Calculated properties

Calculations on intact adsorbed pyridine on bare monoclinic-phase HfO2 (-111) substrate (coverage 0.76 per nm²) with r²SCAN on r²SCAN+rVV10 geometries yield an E_vac(with adsorbate) − E_vac(without adsorbate) of -1.10 eV.

With r²SCAN with HSE06 band edges, we obtain for a Ti-on-Li substitution in ferroelectric LiNbO3 (remark: less sure for a partly filled d or f shell; the host's gap is unsure; this method missed its lab check) a charge-state transition level (3+/2+) referenced to the VBM of 3.88 eV, a charge-state transition level (3+/2+) under the CBM of 1.15 eV, a charge-state transition level (2+/+) referenced to the VBM of 4.33 eV and a charge-state transition level (2+/+) under the CBM of 0.70 eV.

Calculations on a Br-on-O substitution in bixbyite In2O3 (Ia-3) with HSE06 hybrid DFT yield a r_min(Br–In), charge state q = +1 of 2.46 Å and an off-center displacement of Br (charge state +1) of 0.38 Å.

With transition-state theory on rev-vdW-DF2//r²SCAN+rVV10, we obtain for the reaction O-H* + Ru(tmm)(CO)3 → O-Ru(CO)3(tmm·H)* (Ru(tmm)(CO)3 = tricarbonyl(trimethylenemethane)ruthenium) on amorphous TiO2 with 4.1 OH per nm² (1.46 nm² cell, gas at 10 Pa) (remark: this method missed its lab check on sticking probabilities; one patch of a glass that a learned potential made) an Arrhenius activation energy for reaction from the adsorbed state (250 °C) of 0.99 eV, a log10 of the first-order rate constant for reaction of the adsorbed species, in s⁻¹, at 250 °C of 2.9, a log10 of the reverse rate constant in s⁻¹ at 250 °C of 0.4 and a log10 of the one-way (forward) rate per site in s⁻¹ at 250 °C, with no reverse reaction of -4.8.